First-principles data

[SCAN+rVV10] Nb4Mn3Fe [Pmmm]: density of states N(E) averaged over approximately E_F ± 0.4 eV = 0.504 states/eV per atom, degree of spin polarisation around E_F = 32.03 %, maximum local spin moment = 1.551 μ_B
[HSE03+SOC] intermetallic Cu₂PdAuSn₂ [#129], m/n superlattice, m = 2, n = 2: density of states N(E) averaged over approximately E_F ± 0.4 eV = 0.289 states/eV per atom
[HSE06] intermetallic RhPtAg [#10], m/n superlattice, m = 1, n = 1: density of states N(E) averaged over approximately E_F ± 0.4 eV = 0.825 states/eV per atom, shear modulus (VRH average) = 66.06 GPa, isotropic Young's modulus in the Voigt–Reuss–Hill (VRH) scheme = 176.7 GPa, Poisson's ratio ν_H in the Hill approximation = 0.337, polycrystalline longitudinal sound velocity = 4.274 km/s, polycrystalline transverse sound velocity = 2.119 km/s
[r2SCAN] C15 NbCo₂ [#227]: density of states N(E) averaged over approximately E_F ± 0.4 eV = 1.434 states/eV per atom
[r2SCAN] intermetallic Nb₂Co₂Ga [#127]: density of states N(E) averaged over approximately E_F ± 0.4 eV = 0.593 states/eV per atom
[rVV10] intermetallic Hf₂Sn [#140]: density of states N(E) averaged over approximately E_F ± 0.4 eV = 0.453 states/eV per atom
[LDA] calcium platinum antimonide CaPt₂Sb₂ [#129]: density of states N(E) averaged over approximately E_F ± 0.4 eV = 0.460 states/eV per atom
[LDA] intermetallic TaNb [#166]: density of states N(E) averaged over approximately E_F ± 0.4 eV = 0.957 states/eV per atom
[r2SCAN] LaCoGa2Bi [P4/mmm]: density of states N(E) averaged over approximately E_F ± 0.4 eV = 0.664 states/eV per atom, shear modulus (VRH average) = 30.27 GPa, isotropic Young's modulus in the Voigt–Reuss–Hill (VRH) scheme = 79.68 GPa, C11 = 153.2 GPa, C12 = 52.69 GPa, C13 = 32.25 GPa
[HSE06] barium strontium copper silicide BaSrCu₂Si₄ [#38], m/n superlattice, m = 1, n = 1: density of states N(E) averaged over approximately E_F ± 0.4 eV = 0.288 states/eV per atom
[WC] Li2RuIrNi2Ga2 [P-4m2], 1 + 1 superlattice: density of states N(E) averaged over approximately E_F ± 0.4 eV = 0.691 states/eV per atom
[rMS-RPBEl] intermetallic NbNi₂ [#71]: density of states N(E) averaged over approximately E_F ± 0.4 eV = 0.740 states/eV per atom